Calculated properties

TaNbW₂ [Fm3̄m, #225], (1 1 0) surface, 11.3 Å film by HSE06 => DOS within ~0.2 eV of E_F 0.662 states/eV per atom
Mg₃HfCo₈ [P3m1, #156], neutral Mg monovacancy (next to 12 Co and 4 Mg), 36-atom cell by PBEsol => DOS within ~0.4 eV of E_F 1.163 states/eV per atom, degree of spin polarisation around E_F -44.58 %, largest local spin magnetic moment μ_spin 1.380 μB
MnRuNiAl [F4̄3m, #216] by PBEsol => C12 163.9 GPa, C44 134.5 GPa, largest local spin magnetic moment μ_spin 3.108 μB, ν (Hill average) 0.293, polycrystalline longitudinal elastic wave velocity v_l 6.445 km s⁻¹, polycrystalline transverse sound velocity 3.485 km s⁻¹
BaSbSe₂F [P2₁/c, #14] by HSE12+SOC => calculated minimum direct band gap 2.029 eV
Zn₃S₂Se [P2₁, #4], B incorporated on the Zn sublattice (site 2 of 3), 1 in 12 by DD-r2SCANH (remark: doubtful) => total spin magnetic moment of the cell 0.000 μB, largest local spin magnetic moment μ_spin 0.000 μB
Ca2NiN2 [I4/mmm], Pd substituting for Ni, 1 in 6 by r2SCAN+rVV10 => largest local spin magnetic moment μ_spin 1.127 μB
ScCoGa₃ [Pm3̄m, #221] by PBEsol+DMFT => maximum dynamically screened moment of a d shell in the paramagnetic state 0.217 μB, largest instantaneous d-shell magnetic moment 1.410 μB
CaIrAl₄Si₂ [P4/mmm, #123] by PBEsol => DOS within ~0.4 eV of E_F 0.222 states/eV per atom
Cu₂STe [I4̄2d, #122] by r²SCAN => E_form -0.18 eV/atom
BeHg₃S₄ [P4̄3m, #215] by SCAN => calculated E_gap 0.65 eV
CdHgSTe [I2₁2₁2₁, #24], neutral S monovacancy, 32-atom cell by HSEsol => calculated largest gap near E_F 1.143 eV, calculated energy separation between the highest filled and lowest empty states 1.143 eV
CuBiIn4Se8 [R3m], neutral In vacancy (4-fold site), 28-atom cell by r²SCAN (remark: doubtful: the moment doesn't fit the electron count, so bands are partly filled on this k-mesh) => total spin magnetic moment of the cell 0.793 μB, largest local spin magnetic moment μ_spin 0.140 μB